With HISS, we obtain for the (11$\bar{2}$0) surface plane of Nb$_{4}$B$_{2}$SnGe in #187 (4.9 Å film) (remark: doubtful: it includes the strain energy of another functional's geometry) a surface energy of 2.68 J/m2.
With r2SCAN, we obtain for the (100) surface plane of SnSe in #87 (11.4 Å film) a surface energy of 0.07 J/m2.
Calculations on the (10$\bar{1}$0) surface plane of Zn$_{3}$S$_{2}$Se in #157 (5.8 Å film) with Stillinger-Weber (force field) yield a surface energy of 1.06 J/m2.
Calculations on the (110) surface plane of NbRhAu in #107 (4.7 Å film) with PET-MAD-S 1.6 (machine-learned potential) yield a surface energy of 1.76 J/m2.
Calculations on the (100) surface plane of TiNi$_{8}$ in #139 (11.1 Å film) with r2SCAN yield a surface energy of 2.63 J/m2.
With r2SCAN, we obtain for the (110) surface plane of VRh$_{2}$Ga in #123 (3.9 Å film) a surface energy of 2.20 J/m2.
With PBEsol, we obtain for the (11$\bar{2}$0) surface plane of PtCu$_{6}$ in #148 (10.2 Å film) a surface energy of 1.88 J/m2.
With r2SCAN, we obtain for the (11-20) surface of Nb4AgSnC2 in P-6m2 (4.8 Å film) a surface energy of 2.11 J/m2.